DFT results

lead-doped GaAs (F-43m) with a dopant concentration of 3.4×10²⁰ atoms/cm³ (1.56% of the gallium replaced), periodic charge-neutral doping, pristine r2SCAN lattice constants, SOC not included; LAK on r2SCAN geometries (remark: not checked against measurements; its carriers are neither clearly free nor bound); calculated average energy above Ev of the dopant-induced gap band in the majority-spin channel: 1.26 eV; calculated E_min − E_VBM for the majority-spin impurity band in the gap: 0.90 eV; calculated in-gap IB maximum, E_max − Ev (majority spin): 1.35 eV; electron occupancy of the in-gap impurity band in the majority-spin channel: 94 %; projection of the spin-up (majority) in-gap impurity band onto the Pb atom: 27 %; in-gap IB weight on the NN atoms of Pb (majority spin, ↑): 46 %
indium-doped c-ZnS (F-43m) (In on 6.25% of Zn sites, 1.6×10²¹ In atoms per cm³), periodic charge-neutral doping, pristine r2SCAN lattice constants, SOC not included; HSE06 on r2SCAN geometries (remark: not checked against measurements); calculated average energy above Ev of the dopant-induced gap band in the majority-spin channel: 2.84 eV; calculated E_min − E_VBM for the majority-spin impurity band in the gap: 2.46 eV; calculated in-gap IB maximum, E_max − Ev (majority spin): 2.87 eV; electron occupancy of the in-gap impurity band in the majority-spin channel: 100 %; projection of the spin-up (majority) in-gap impurity band onto the In atom: 43 %; in-gap IB weight on the NN atoms of In (majority spin, ↑): 45 %